Computed values

With r2SCAN+rVV10, we obtain for Rb4TeS (P4/mmm) an electron mass (in the ab plane) of 0.37 m_e and an electron mass (along c) of 0.32 m_e.
Calculations on C11H12ClNO4S (P-1, triclinic) with r2SCAN+rVV10 yield an electron mass (at 8° from a) of 4.9 m_e, an electron mass (at 8° from the normal to the ac plane) of 6.3 m_e and an electron mass (normal to the ab plane) of 50 m_e.
Calculations on Li2GeSiSe4 (Pmn2_1, orthorhombic) with DFT-r2SCAN yield an electron mass (along b) of 0.29 m_e, an electron mass (along a) of 0.50 m_e and an electron mass (along c) of 0.87 m_e.
Calculations on titanium niobium oxide (P1, triclinic) with DFT-r2SCAN yield an electron mass (along a) of 0.52 m_e, an electron mass (at 11° from the normal to the ac plane) of 1.4 m_e and an electron mass (at 15° from c) of 2.5 m_e.
Calculations on Ba3Sr3Bi2N2 (P6_3/mmc, hexagonal) with r2SCAN+rVV10 yield an electron mass (in the ab plane) of 0.60 m_e and an electron mass (along c) of 0.41 m_e.
Calculations on Ra2AmS6 (P42/nmc) with r2SCAN+rVV10 yield an electron mass (in the ab plane) of 3.6 m_e and an electron mass (along c) of 12 m_e.
Calculations on Sn5W8O22 (P6_3/m, hexagonal) with r2SCAN+U yield an electron mass (in the ab plane) of 4.8 m_e and an electron mass (along c) of 1.6 m_e.
Calculations on Cs3ThF7 (Cm, monoclinic) with DFT-r2SCAN yield an electron mass (along b) of 0.57 m_e, an electron mass (at 9° from c) of 0.60 m_e and an electron mass (at 9° from the normal to the bc plane) of 0.70 m_e.
Calculations on HgCdS2 (P2_1/m, monoclinic) with r2SCAN+rVV10 yield an electron mass (along b) of 0.13 m_e, an electron mass (at 17° from the normal to the bc plane) of 0.19 m_e and an electron mass (at 17° from c) of 0.46 m_e.
Calculations on V3SeBr7 (Cm, monoclinic) with r2SCAN+U+rVV10 yield an electron mass (at 17° from a) of 7.8 m_e, an electron mass (at 17° from the normal to the ab plane) of 13 m_e and an electron mass (along b) of 17 m_e.
Calculations on RbLiHo2O4 (Cmcm) with DFT-r2SCAN yield an electron mass (along a) of 0.42 m_e, an electron mass (along b) of 0.96 m_e and an electron mass (along c) of 1.4 m_e.
With r2SCAN+rVV10, we obtain for C32H18F4 (P-1, triclinic) an electron mass (at 12° from a) of 4.2 m_e and an electron mass (at 18° from the normal to the ac plane) of 7.7 m_e.
With r2SCAN+rVV10, we obtain for SrAu2Se2 (I4_1/amd, tetragonal) an electron mass (in the ab plane) of 0.60 m_e and an electron mass (along c) of 0.25 m_e.
With DFT-r2SCAN, we obtain for KGaH3BP2O10 (C2/c, monoclinic) an electron mass (at 4° from c) of 0.46 m_e, an electron mass (along b) of 0.51 m_e and an electron mass (at 4° from the normal to the bc plane) of 0.71 m_e.
With DFT-r2SCAN, we obtain for Rb3HoTm2O6 (C2/m, monoclinic) an electron mass (along b) of 0.54 m_e, an electron mass (along a) of 0.54 m_e and an electron mass (normal to the ab plane) of 0.65 m_e.
Calculations on C14H11NO3 (P2_1, monoclinic) with r2SCAN+rVV10 yield an electron mass (along b) of 7.5 m_e.
With DFT-r2SCAN, we obtain for Na2LiGaAs2 (Cmce, orthorhombic) an electron mass (along b) of 0.17 m_e, an electron mass (along c) of 0.18 m_e and an electron mass (along a) of 0.18 m_e.
Calculations on Dy2Te4SO14 (P-1, triclinic) with DFT-r2SCAN yield an electron mass (at 10° from [01−1]) of 1.5 m_e, an electron mass (at 16° from [111]) of 2.5 m_e and an electron mass (at 24° from the normal to the bc plane) of 6.8 m_e.
With DFT-r2SCAN, we obtain for copper germanium sulfide (Fdd2, orthorhombic) an electron mass (along c) of 0.13 m_e, an electron mass (along a) of 0.14 m_e and an electron mass (along b) of 0.15 m_e.
Calculations on RbGeB3O7 (Pna21) with DFT-r2SCAN yield an electron mass (along a) of 0.53 m_e, an electron mass (along b) of 0.61 m_e and an electron mass (along c) of 0.70 m_e.
Calculations on MgNH (P6/m) with DFT-r2SCAN yield an electron mass (in the ab plane) of 0.42 m_e and an electron mass (along c) of 0.38 m_e.
Calculations on RbTiSnCl6 (C2) with r2SCAN+U+rVV10 yield an electron mass (at 5° from a) of 7.3 m_e and an electron mass (at 5° from the normal to the ab plane) of 22 m_e.
With DFT-r2SCAN, we obtain for gamma-manganese tetraphosphide an electron mass (at 34° from the normal to the ab plane) of 1.8 m_e, an electron mass (at 34° from a) of 3.0 m_e and an electron mass (along b) of 5.0 m_e.
With DFT-r2SCAN, we obtain for Sr2(BO3)Br (P-3m1) an electron mass (in the ab plane) of 0.46 m_e and an electron mass (along c) of 0.64 m_e.